Calculated properties

DFT-PBE gives SnSi2C3 (Cm) (+1.5% biaxial strain in the (001) plane) a longest distance from Sn to its first shell of neighbours of 2.175 Å and a strain normal to the (001) plane of -0.437 %.

DFT-PBEsol predicts that titanium tin sulfide (TiSnS4) (Imma) has a longest distance from Sn to its first shell of neighbours of 2.602 Å.

DFT-PBE predicts that Ag5CuSn2 intermetallic (Pmm2) (-2.4% strain applied along the [100] axis) has a longest distance from Sn to its first shell of neighbours of 3.150 Å and a mean transverse strain of 1.067 %.

DFT-PBE predicts that hafnium tin oxide (HfSnO4) (Cmmm) (+1.6% biaxial strain parallel to (100)) has a longest distance from Sn to its first shell of neighbours of 2.134 Å and a strain normal to the (100) plane of -0.668 %.

DFT (LDA) predicts that SnSi7 (P21/m) (-1.6% uniaxial strain along [001]) has a longest distance from Sn to its first shell of neighbours of 2.671 Å and a mean transverse strain of 0.410 %.

PBE+D3(BJ) gives tin platinum sulfide (SnPtS4) (P2/m) (-1.5% biaxial strain parallel to (001)) a longest distance from Sn to its first shell of neighbours of 2.570 Å and a strain normal to the (001) plane of 0.669 %.

rVV10 predicts that α-SnS (Pnma) (+1.2% biaxial strain in the (100) plane) has a longest distance from Sn to its first shell of neighbours of 2.717 Å and a strain normal to the (100) plane of -0.766 %.

DFT-PBEsol gives barium titanium tin oxide (Ba2TiSnO6) (Amm2) (+0.8% strain applied along the [100] axis) a longest distance from Sn to its first shell of neighbours of 2.102 Å and a mean transverse strain of -0.249 %.

DFT (LDA) gives Sn2GeSi (Pmm2) (+0.5% biaxial strain parallel to (001)) a longest distance from Sn to its first shell of neighbours of 2.739 Å and a strain normal to the (001) plane of -0.465 %.

DFT-PBE gives Na9Sn4 intermetallic (Cmcm) a longest distance from Sn to its first shell of neighbours of 3.359 Å.

DFT-r2SCAN gives SnSi2Ge3 (Imm2) (+0.5% strain applied along the [001] axis) a longest distance from Sn to its first shell of neighbours of 2.646 Å and a mean transverse strain of -0.133 %.

DFT-PBEsol predicts that ZnB4Sn (Pmmm) (at p = 8 GPa) has a longest distance from Sn to its first shell of neighbours of 2.562 Å and a change in volume of -5.249 %.

DFT-PBE gives GeSnO3 (Amm2) (at 5 GPa) a longest distance from Sn to its first shell of neighbours of 2.155 Å and a change in volume of -3.958 %.

DFT-r2SCAN gives tin germanide (SnGe9) (Imm2) (-3% biaxial strain parallel to (100)) a longest distance from Sn to its first shell of neighbours of 2.579 Å and a strain normal to the (100) plane of 1.564 %.

DFT-r2SCAN predicts that Sn5GeSi10 (P2) (+1% biaxial strain parallel to (100)) has a longest distance from Sn to its first shell of neighbours of 2.731 Å and a strain normal to the (100) plane of -0.801 %.

r2SCAN+D3(BJ) gives Ti2Sn2S5Se3 (Pm) (-2.4% uniaxial strain along [100]) a longest distance from Sn to its first shell of neighbours of 2.652 Å and a mean transverse strain of 0.774 %.

DFT-PBEsol predicts that copper cadmium tin oxide (Cu2CdSnO4) (C2/m) (-1.2% biaxial strain parallel to (100)) has a longest distance from Sn to its first shell of neighbours of 2.118 Å and a strain normal to the (100) plane of 0.740 %.

DFT-PBE gives AgInCuSn intermetallic (Pm) (at p = 0.5 GPa) a longest distance from Sn to its first shell of neighbours of 3.319 Å and a change in volume of -0.855 %.

DFT-r2SCAN gives SnGeSi2O8 (Pm) (+2.4% strain applied along the [001] axis) a longest distance from Sn to its first shell of neighbours of 2.103 Å and a mean transverse strain of -0.793 %.

rev-vdW-DF2 predicts that Sn2Ge2Se3Te (Pm) (+0.8% strain applied along the [010] axis) (remark: doubtful) has a longest distance from Sn to its first shell of neighbours of 3.491 Å.

DFT-r2SCAN predicts that tin silicide (Sn3Si2) (Cm) (-2% biaxial strain parallel to (001)) has a longest distance from Sn to its first shell of neighbours of 2.830 Å and a strain normal to the (001) plane of 1.377 %.

DFT-r2SCAN gives Si4GeSn3 (Cm) (-4.5% biaxial strain in the (001) plane) a longest distance from Sn to its first shell of neighbours of 2.698 Å and a strain normal to the (001) plane of 3.656 %.

DFT-PBE predicts that SnGeO4 (Cmmm) (+3% strain applied along the [001] axis) has a longest distance from Sn to its first shell of neighbours of 2.088 Å and a mean transverse strain of -1.036 %.

DFT-r2SCAN gives tin silicide (SnSi11) (C222) (at p = 6 GPa) a longest distance from Sn to its first shell of neighbours of 2.770 Å and a change in volume of -5.185 %.